Calculated properties

Crystal & Symmetry & Case & Functional & Remark & Result & experiment \\
\hline
orthorhombic MnPO$_4$ & Pnma & - & PBE0 & not the ground state; doubtful & computed widest gap near the Fermi level 2.842 eV & - \\
Na4MgSi2Se6 & C2 & - & DD-RSH-CAM & - & computed widest gap near the Fermi level 4.398 eV; computed gap between filled and empty levels 4.398 eV & band gap 2.85 eV (monoclinic) \\
orthorhombic AgAlO$_2$ & - & tantalum substitutional on aluminum, 1 in 8 & HISS & doubtful & computed widest gap near the Fermi level 1.888 eV & undoped AgAlO2 (orthorhombic β, Pna21): band gap 2.95 eV \\
orthorhombic Ga$_3$AlP$_2$As$_2$ & Amm2 & neutral oxygen interstitial defect, 32-atom cell & RS-DDH & - & computed widest gap near the Fermi level 1.919 eV; computed gap between filled and empty levels 1.919 eV & - \\